Crystal & Space group & Method & Harmonic heat capacity per volume at 298 K by r2SCAN+U [MJ/(m³·K)] \\
\hline
Cr3O4 & I4_1/amd, tetragonal & derived from harmonic phonons (r2SCAN+U, with PBEsol+U's Born charges) & 2.94 \\
Li3UF6 & P21/m & derived from harmonic phonons (r2SCAN+U, with PBEsol+U's Born charges) & 3.19 \\
Cr3O14P4 & P-1, triclinic & derived from harmonic phonons (r2SCAN+U, with PBEsol+U's Born charges) & 2.31 \\